When a neutral nickel-on-palladium antisite (Ni_Pd) in Ni1 Pd1 (space group R-3m, #166) (periodic cell with 32 atoms) is calculated with PBE, the mean outward shift of the defect site's first shell of neighbours is -0.044 Å and the largest shift of a host atom is 0.055 Å.

We ran PBE on a neutral P-on-Ga antisite in GaP (space group R-3m) (28-atom cell) and found that its mean outward shift of the defect site's first shell of neighbours is 0.045 Å and its largest shift of a host atom is 0.140 Å.

We ran PBE on a neutral silicon-on-carbon antisite (Si_C) in C1 Si7 (space group P-43m, #215) (periodic cell with 32 atoms) and found that its mean outward shift of the defect site's first shell of neighbours is 0.357 Å and its largest shift of a host atom is 0.357 Å.

When a neutral selenium-on-molybdenum antisite (Se_Mo) (next to 6 Se) in Mo1 Se1 Te1 (space group P-6m2, #187) (periodic cell with 24 atoms) is calculated with PBE+D3(BJ), the mean outward shift of the defect site's first shell of neighbours is 0.104 Å and the largest shift of a host atom is 0.166 Å.